{"formula": "antipolar orthorhombic (Pbca) ZrO2 with Mg on 3.12% of the cation sites and compensating vacancies on 1.56% of the O sites", "case": "clamped to the polar phase's (001) plane at +2% biaxial strain, in its own lowest orientation, one quasi-random Zr31MgO63 cell", "xc": "DFT-PBEsol", "remark": "not checked against measurements", "smallest pseudocubic lattice constant [angstrom]": 4.944, "intermediate-length cell edge in the pseudocubic setting [angstrom]": 5.150, "longest edge of the pseudocubic cell [angstrom]": 5.353}
{"formula": "tetragonal (P42/nmc) ZrO2 with uncompensated O vacancies on 6.25% of the O sites", "case": "variable-cell relaxation to zero stress, Zr32O60 supercell", "xc": "DFT-r2SCAN", "remark": "not checked against measurements", "smallest pseudocubic lattice constant [angstrom]": 5.081, "intermediate-length cell edge in the pseudocubic setting [angstrom]": 5.081, "longest edge of the pseudocubic cell [angstrom]": 5.198}
{"formula": "Be-doped m-Hf0.5Zr0.5O2 (P21/c), 3.12 cat% Be, with 1.56% compensating O vacancies", "case": "cell and ions relaxed to zero stress, single Zr16Hf15BeO63 SQS cell", "xc": "DFT-HSE06", "remark": "not checked against measurements", "smallest pseudocubic lattice constant [angstrom]": 5.129, "intermediate-length cell edge in the pseudocubic setting [angstrom]": 5.181, "longest edge of the pseudocubic cell [angstrom]": 5.313}
{"formula": "t-phase HfO2 (space group P42/nmc) with 12.5 cation% In and 12.5 cation% Ta", "case": "cell and ions relaxed to zero stress, single Hf24In4Ta4O64 SQS cell", "xc": "DFT (LDA)", "remark": "not checked against measurements; the tetragonal cell is distorted, and is tetragonal only on average", "smallest pseudocubic lattice constant [angstrom]": 5.017, "intermediate-length cell edge in the pseudocubic setting [angstrom]": 5.017, "longest edge of the pseudocubic cell [angstrom]": 5.162}
{"formula": "tetragonal (P42/nmc) ZrO2:Y with Y at a cation-site fraction of 12.5% and compensating V_O at an O-site fraction of 3.12%", "case": "-2% biaxial strain relative to the polar phase's (111) plane, lowest-energy orientation for this phase, one Zr28Y4O62 SQS cell", "xc": "DFT-r2SCAN", "remark": "not checked against measurements; the tetragonal cell is distorted, and is tetragonal only on average", "smallest pseudocubic lattice constant [angstrom]": 5.136, "intermediate-length cell edge in the pseudocubic setting [angstrom]": 5.137, "longest edge of the pseudocubic cell [angstrom]": 5.143}
{"formula": "Al-doped m-Hf0.5Zr0.5O2 (P21/c), 18.8 cat% Al, with 4.69% compensating O vacancies", "case": "cell and ions relaxed to zero stress, single Hf13Zr13Al6O61 SQS cell", "xc": "r2SCAN+rVV10", "remark": "not checked against measurements", "smallest pseudocubic lattice constant [angstrom]": 5.036, "intermediate-length cell edge in the pseudocubic setting [angstrom]": 5.124, "longest edge of the pseudocubic cell [angstrom]": 5.204}
{"formula": "non-polar orthorhombic (Pbcn) HfO2 with Al on 6.25% of the cation sites and compensating vacancies on 1.56% of the O sites", "case": "clamped to the polar phase's (001) plane at 0% biaxial strain, in its own lowest orientation, one quasi-random Hf30Al2O63 cell", "xc": "DFT-PBEsol", "remark": "not checked against measurements", "smallest pseudocubic lattice constant [angstrom]": 4.998, "intermediate-length cell edge in the pseudocubic setting [angstrom]": 5.219, "longest edge of the pseudocubic cell [angstrom]": 5.549}
{"formula": "antipolar orthorhombic Pbca HfO2 with cation fractions of 12.5% aluminum and 12.5% tantalum", "case": "cell and ions relaxed to zero stress, single Hf24Al4Ta4O64 SQS cell", "xc": "r2SCAN+rVV10", "remark": "not checked against measurements", "smallest pseudocubic lattice constant [angstrom]": 4.930, "intermediate-length cell edge in the pseudocubic setting [angstrom]": 5.003, "longest edge of the pseudocubic cell [angstrom]": 5.158}
{"formula": "tetragonal (P42/nmc) ZrO2 co-doped with Al on 3.12% and Ga on 3.12% of the cation sites, with compensating vacancies on 1.56% of the O sites", "case": "cell and ions relaxed to zero stress, single Zr30AlGaO63 SQS cell", "xc": "DFT (LDA)", "remark": "not checked against measurements", "smallest pseudocubic lattice constant [angstrom]": 5.018, "intermediate-length cell edge in the pseudocubic setting [angstrom]": 5.022, "longest edge of the pseudocubic cell [angstrom]": 5.099}
{"formula": "monoclinic HfO2 (P21/c) missing 1.56% of its O atoms, with the resulting vacancies uncompensated", "case": "variable-cell relaxation to zero stress, Hf32O63 supercell", "xc": "r2SCAN+rVV10", "remark": "not checked against measurements", "smallest pseudocubic lattice constant [angstrom]": 5.087, "intermediate-length cell edge in the pseudocubic setting [angstrom]": 5.186, "longest edge of the pseudocubic cell [angstrom]": 5.248}
{"formula": "tetragonal (P42/nmc) Hf0.5Zr0.5O2:Gd with Gd at a cation-site fraction of 12.5% and compensating V_O at an O-site fraction of 3.12%", "case": "-2% biaxial strain relative to the polar phase's (111) plane, lowest-energy orientation for this phase, one Hf14Zr14Gd4O62 SQS cell", "xc": "DFT (LDA)", "remark": "not checked against measurements; the tetragonal cell is distorted, and is tetragonal only on average; nearer to cubic than to tetragonal", "smallest pseudocubic lattice constant [angstrom]": 5.049, "intermediate-length cell edge in the pseudocubic setting [angstrom]": 5.067, "longest edge of the pseudocubic cell [angstrom]": 5.079}
{"formula": "Si-substituted Pca2₁ ZrO2, 6.25% of cation sites", "case": "0% biaxial strain relative to the polar phase's (111) plane, lowest-energy orientation for this phase, one Zr30Si2O64 SQS cell", "xc": "r2SCAN+rVV10", "remark": "not checked against measurements", "smallest pseudocubic lattice constant [angstrom]": 5.052, "intermediate-length cell edge in the pseudocubic setting [angstrom]": 5.056, "longest edge of the pseudocubic cell [angstrom]": 5.290}
{"formula": "Pbca Hf0.5Zr0.5O2 doped with 6.25% Al on the cation sublattice, with 1.56% charge-compensating plus 1.56% uncompensated vacancies on the O sublattice", "case": "cell and ions relaxed to zero stress, single Hf15Zr15Al2O62 SQS cell", "xc": "DFT-r2SCAN", "remark": "not checked against measurements", "smallest pseudocubic lattice constant [angstrom]": 5.010, "intermediate-length cell edge in the pseudocubic setting [angstrom]": 5.063, "longest edge of the pseudocubic cell [angstrom]": 5.217}
{"formula": "Pbca Hf0.5Zr0.5O2 doped with 6.25% Y on the cation sublattice, with 1.56% charge-compensating plus 1.56% uncompensated vacancies on the O sublattice", "case": "cell and ions relaxed to zero stress, single Hf15Zr15Y2O62 SQS cell", "xc": "DFT-r2SCAN", "remark": "not checked against measurements", "smallest pseudocubic lattice constant [angstrom]": 5.044, "intermediate-length cell edge in the pseudocubic setting [angstrom]": 5.097, "longest edge of the pseudocubic cell [angstrom]": 5.261}
{"formula": "tetragonal (P42/nmc) HfO2 co-doped with Gd on 6.25% and Ce on 3.12% of the cation sites, with compensating vacancies on 1.56% of the O sites", "case": "cell and ions relaxed to zero stress, single Hf29Gd2CeO63 SQS cell", "xc": "r2SCAN+rVV10", "remark": "not checked against measurements", "smallest pseudocubic lattice constant [angstrom]": 5.094, "intermediate-length cell edge in the pseudocubic setting [angstrom]": 5.102, "longest edge of the pseudocubic cell [angstrom]": 5.168}
{"formula": "tetragonal (P42/nmc) HfO2 with Ce on 12.5% of the cation sites", "case": "clamped to the polar phase's (001) plane at 0% biaxial strain, in its own lowest orientation, one quasi-random Hf28Ce4O64 cell", "xc": "DFT (LDA)", "remark": "not checked against measurements; the tetragonal cell is distorted, and is tetragonal only on average", "smallest pseudocubic lattice constant [angstrom]": 5.032, "intermediate-length cell edge in the pseudocubic setting [angstrom]": 5.066, "longest edge of the pseudocubic cell [angstrom]": 5.218}
{"formula": "monoclinic (P21/c) HfO2 with Gd on 12.5% of the cation sites, Si on 6.25% of the cation sites and compensating vacancies on 3.12% of the O sites", "case": "stress-free, one quasi-random Hf26Gd4Si2O62 cell", "xc": "DFT (LDA)", "remark": "not checked against measurements", "smallest pseudocubic lattice constant [angstrom]": 5.152, "intermediate-length cell edge in the pseudocubic setting [angstrom]": 5.154, "longest edge of the pseudocubic cell [angstrom]": 5.226}
{"formula": "Ce-doped monoclinic Hf0.5Zr0.5O2 (P21/c) with 6.25% of cation sites substituted", "case": "-1% biaxial strain relative to the polar phase's (111) plane, lowest-energy orientation for this phase, one Hf15Zr15Ce2O64 SQS cell", "xc": "DFT-r2SCAN", "remark": "not checked against measurements; the monoclinic phase is strongly distorted", "smallest pseudocubic lattice constant [angstrom]": 5.088, "intermediate-length cell edge in the pseudocubic setting [angstrom]": 5.202, "longest edge of the pseudocubic cell [angstrom]": 5.406}
{"formula": "Ga/F co-doped Hf0.5Zr0.5O2 (antipolar o-phase, Pbca, 3.12% Ga on cation sites, 1.56% F on anion sites)", "case": "cell and ions relaxed to zero stress, single Zr16Hf15GaO63F SQS cell", "xc": "r2SCAN+rVV10", "remark": "not checked against measurements", "smallest pseudocubic lattice constant [angstrom]": 5.007, "intermediate-length cell edge in the pseudocubic setting [angstrom]": 5.061, "longest edge of the pseudocubic cell [angstrom]": 5.236}
{"formula": "Ti-doped monoclinic Hf0.5Zr0.5O2 (P21/c) with 18.8% of cation sites substituted", "case": "cell and ions relaxed to zero stress, single Hf13Zr13Ti6O64 SQS cell", "xc": "DFT-PBEsol", "remark": "not checked against measurements", "smallest pseudocubic lattice constant [angstrom]": 5.057, "intermediate-length cell edge in the pseudocubic setting [angstrom]": 5.137, "longest edge of the pseudocubic cell [angstrom]": 5.255}
{"formula": "Te-doped tetragonal ZrO2 (P42/nmc) with 3.12% of the cation sites substituted", "case": "cell and ions relaxed to zero stress, single Zr31TeO64 SQS cell", "xc": "DFT-r2SCAN", "remark": "not checked against measurements", "smallest pseudocubic lattice constant [angstrom]": 5.105, "intermediate-length cell edge in the pseudocubic setting [angstrom]": 5.105, "longest edge of the pseudocubic cell [angstrom]": 5.241}
{"formula": "antipolar o-ZrO2 (Pbca) with Ge substituted at 6.25% of the cation sites", "case": "+1% biaxial strain relative to the polar phase's (001) plane, lowest-energy orientation for this phase, one Zr30Ge2O64 SQS cell", "xc": "DFT (LDA)", "remark": "not checked against measurements", "smallest pseudocubic lattice constant [angstrom]": 4.923, "intermediate-length cell edge in the pseudocubic setting [angstrom]": 5.048, "longest edge of the pseudocubic cell [angstrom]": 5.280}
{"formula": "antipolar o-HfO2 (Pbca) with 18.8% Nd cation substitution compensated by 4.69% vacancies on the O sublattice", "case": "cell and ions relaxed to zero stress, single Hf26Nd6O61 SQS cell", "xc": "r2SCAN+rVV10", "remark": "not checked against measurements; the antipolar phase is strongly distorted", "smallest pseudocubic lattice constant [angstrom]": 5.120, "intermediate-length cell edge in the pseudocubic setting [angstrom]": 5.162, "longest edge of the pseudocubic cell [angstrom]": 5.246}
{"formula": "tetragonal (P42/nmc) Hf0.5Zr0.5O2 with La on 12.5% of the cation sites and compensating vacancies on 3.12% of the O sites", "case": "clamped to the polar phase's (111) plane at 0% biaxial strain, in its own lowest orientation, one quasi-random Hf14Zr14La4O62 cell", "xc": "r2SCAN+rVV10", "remark": "not checked against measurements; the tetragonal cell is distorted, and is tetragonal only on average", "smallest pseudocubic lattice constant [angstrom]": 5.166, "intermediate-length cell edge in the pseudocubic setting [angstrom]": 5.172, "longest edge of the pseudocubic cell [angstrom]": 5.184}